Simulation summary

According to HSE06, Bi1 Cu1 K2 (Cmcm, no. 63) has a calculated band gap E_g of 1.22 eV.
According to HSE12, Hg1 Pd2 Pt2 (Immm, no. 71) has an atomic volume of 15.9 Å3/atom.
According to r2SCAN, As1 Ga3 In1 Sb3 (Pmm2, no. 25) (uniaxial strain ε = -0.75% along [100]) has a unit cell dimension a of 4.295 angstrom, a lattice parameter b of 8.703 angstrom, a c of 6.122 angstrom, a mass per unit volume of 5.545 g/cm3, an average nearest-neighbor distance of 2.599 angstrom and a minimum distance from As to its nearest neighbors of 2.500 angstrom.
At the r2SCAN level, ordered Zr0.5Ti0.5C (Pmmn, no. 59) shows a calculated band gap E_g of 0.00 eV.
At the r2SCAN level, S2 Sc2 Se1 (Immm, no. 71) shows a lowest q = 0 optical phonon frequency ν_opt (minus sign if imaginary) of 78.30 cm-1, an average lattice thermal conductivity at 300 K of 10.35 W m⁻¹ K⁻¹ and a Tr(κ_L)/3 at 300 K with zero isotopic mass variance of 10.49 W m⁻¹ K⁻¹.
According to LDA, I6 V1 Zr1 (P-31m, no. 162) (P = 8 GPa) (remark: not the ground state) has a calculated band gap E_g of 0.00 eV.
According to HSE06, Ga2 W1 (Cmcm, no. 63) has a bulk modulus B of 180 GPa.
At the r2SCAN level, F6 Mg1 Si1 (Fm-3m, no. 225) shows a lowest q = 0 optical phonon frequency ν_opt (minus sign if imaginary) of -56.57 cm-1, a direction-averaged optical dielectric constant of 1.810, an orientationally averaged refractive index in the long-wavelength limit of 1.345 and a birefringence (n_e − n_o) of 0.000.
At the HSE06 level, As2 Ga4 N1 Sb1 (I-42m, no. 121) (P = 0.5 GPa) shows a unit cell dimension a of 5.516 angstrom, a c of 10.70 angstrom, a mass per unit volume of 5.761 g/cm3, an average nearest-neighbor distance of 2.191 angstrom, a minimum distance from As to its nearest neighbors of 2.453 angstrom and a maximum first-shell As–neighbour separation r_max of 2.453 angstrom.
According to PET-OMAD-S (machine-learned potential), Ag2 Al1 B1 Se4 (I-4, no. 82) has an elastic stiffness coefficient c44 of 14.23 GPa, a polycrystalline Poisson's ratio ν (Hill average) of 0.385, a v_L (polycrystal) of 4.069 km/s, a transverse sound velocity v_t of the polycrystalline aggregate of 1.759 km/s and a Debye temperature from elastic constants of 213.4 K.
At the CHGNet 0.3.0 (machine-learned potential) level, KSmSe2 (R-3m) (at 1 GPa) shows a lowest q = 0 optical phonon frequency ν_opt (minus sign if imaginary) of 77.84 cm-1.
Measurements on Zr2Cu3 (amorphous) find a Debye temperature of 230 K (calorimetric). According to MACE-MPA-0 (machine-learned potential), Zr2Cu3 (P4/nmm) has an elastic stiffness coefficient c44 of 51.26 GPa, a polycrystalline Poisson's ratio ν (Hill average) of 0.360, a v_L (polycrystal) of 4.598 km/s, a transverse sound velocity v_t of the polycrystalline aggregate of 2.149 km/s and a Debye temperature from elastic constants of 283.5 K.
According to PBEsol, TiNiCuAl (F-43m) (at 12 GPa) has an atomic volume of 12.0 Å3/atom.
According to HSE06, K2Au2Se3S (Amm2) (remark: doubtful: it includes the strain energy of another functional's geometry) has an excess enthalpy over a mechanical mixture of P4/mbm KAuSe2 and P4/mbm KAuS2 of 4.382 meV/atom.
According to r2SCAN, Pd2 Ta1 V1 (P4mm, no. 99) has a calculated band gap E_g of 0.00 eV.
At the SevenNet-0 (machine-learned potential) level, Ru3RhSn8 (P422) shows a bulk modulus B of 106 GPa.